DFT results

We ran PBE on Cl1 Na4 Nb1 O4 (P-1) and found that its density ρ is 3.14 g cm⁻³, its energy above the convex hull of competing phases is 52 meV per atom and its cohesive energy E_c is 4.61 eV/atom.
We ran r2SCAN on Mo3 Nb2 O14 (Cm) and found that its density ρ is 4.33 g cm⁻³, its energy above the convex hull of competing phases is 33 meV per atom and its cohesive energy E_c is 6.00 eV/atom.